When 4H-zinc sulphide (at 600 K) is calculated with DFT-r2SCAN, the lattice thermal conductivity is 13 W/(m K), the isotopically pure lattice thermal conductivity is 13 W/(m K), the lattice thermal conductivity in 100 nm grains is 5.8 W/(m K), the lattice thermal diffusivity is 6.2 mm²/s, the isochoric heat capacity is 2.06 MJ/(m³ K) and the heat capacity weighted anharmonic linewidth percent of frequency is 4.1. We ran DFT-r2SCAN on Hf3SnO8 (P2) (at 600 K) and found that its lattice thermal conductivity (a) is 6.2 W/(m K), its lattice thermal conductivity (b) is 4.2 W/(m K) and its lattice thermal conductivity (c) is 6.2 W/(m K). We ran DFT-r2SCAN on RhF4 (Fdd2) (at 600 K) and found that its lattice thermal conductivity (a) is 2.4 W/(m K), its lattice thermal conductivity (b) is 3.2 W/(m K) and its lattice thermal conductivity (c) is 1.6 W/(m K). When MnTiVSe4 (Cm) (at 300 K) is calculated with DFT-r2SCAN, the lattice thermal conductivity (a) is 2.2 W/(m K), the lattice thermal conductivity (b) is 4.0 W/(m K) and the lattice thermal conductivity (c) is 2.9 W/(m K). We ran DFT-r2SCAN on dysprosium oxyfluoride (R-3m) (at 600 K) and found that its lattice thermal conductivity (a) is 3.9 W/(m K), its lattice thermal conductivity (b) is 3.9 W/(m K) and its lattice thermal conductivity (c) is 2.7 W/(m K). We ran r2SCAN+rVV10 on Zn2Sn2Sb3P (C2) (at 600 K) and found that its lattice thermal conductivity is 4.7 W/(m K), its isotopically pure lattice thermal conductivity is 4.8 W/(m K), its lattice thermal conductivity in 100 nm grains is 2.6 W/(m K), its lattice thermal diffusivity is 3.3 mm²/s, its isochoric heat capacity is 1.43 MJ/(m³ K) and its heat capacity weighted anharmonic linewidth percent of frequency is 2.1. We ran r2SCAN+U on Ba4Mn3O7(BO3) (Amm2) (at 300 K) and found that its lattice thermal conductivity (a) is 2.5 W/(m K), its lattice thermal conductivity (b) is 1.1 W/(m K) and its lattice thermal conductivity (c) is 1.4 W/(m K). When MgGeN2 (I-42d) (at 600 K) is calculated with DFT-r2SCAN, the lattice thermal conductivity (a) is 29 W/(m K), the lattice thermal conductivity (b) is 29 W/(m K) and the lattice thermal conductivity (c) is 31 W/(m K). We ran DFT-r2SCAN on SrHgO2 (R-3m) (at 600 K) and found that its lattice thermal conductivity is 5.7 W/(m K), its isotopically pure lattice thermal conductivity is 5.7 W/(m K), its lattice thermal conductivity in 100 nm grains is 3.8 W/(m K), its lattice thermal diffusivity is 2.9 mm²/s, its isochoric heat capacity is 1.96 MJ/(m³ K) and its heat capacity weighted anharmonic linewidth percent of frequency is 5.2. We ran r2SCAN+rVV10 on Sn2SeS3 (Cm) (at 600 K) and found that its lattice thermal conductivity (a) is 1.9 W/(m K), its lattice thermal conductivity (b) is 5.4 W/(m K) and its lattice thermal conductivity (c) is 5.5 W/(m K). We ran r2SCAN+rVV10 on In2GeTe (I-42d) (at 300 K) and found that its lattice thermal conductivity (a) is 5.6 W/(m K), its lattice thermal conductivity (b) is 5.6 W/(m K) and its lattice thermal conductivity (c) is 4.9 W/(m K). We ran r2SCAN+rVV10 on yttrium(III) bromide (R-3) (at 300 K) and found that its lattice thermal conductivity is 0.89 W/(m K), its isotopically pure lattice thermal conductivity is 0.90 W/(m K), its lattice thermal conductivity in 100 nm grains is 0.75 W/(m K), its lattice thermal diffusivity is 0.76 mm²/s, its isochoric heat capacity is 1.17 MJ/(m³ K) and its heat capacity weighted anharmonic linewidth percent of frequency is 2.7.